Within PBEsol, a cobalt adatom on rhodium (110) is found to have an energy change for site exchange with a surface atom of 0.110 eV.
Within r2SCAN+rVV10, a single Ni adatom on Al(110) (remark: the adatom is metastable, as it's lower once it enters or rearranges the surface) is found to have an energy change for site exchange with a surface atom of -0.339 eV.